Hg2ZnSe3 (space group P3m1), at p = 8 GPa by HSE06 => volume 24.3 Å³/atom
Hg2GeSiBi4 (space group I-4) by MACE-MPA-0 (machine-learned potential) => volume 36.2 Å³/atom
NaScAg2Cl6 (space group R3) by PET-OMAD-S (machine-learned potential) => volume 23.3 Å³/atom
NiB2 (space group P63/mmc) by r²SCAN => volume 8.0 Å³/atom
β-InSe (space group P63/mmc), -1% uniaxial strain along [11-20] by LDA => volume 28.3 Å³/atom
RbScTe2 (space group R-3m) by LDA => volume 31.4 Å³/atom
TaCuAl (space group P4/nmm) by PET-OMat-S (machine-learned potential) => volume 15.6 Å³/atom
Ir3Ga2Al (space group P4/mmm) by SevenNet-0 (machine-learned potential) => volume 14.2 Å³/atom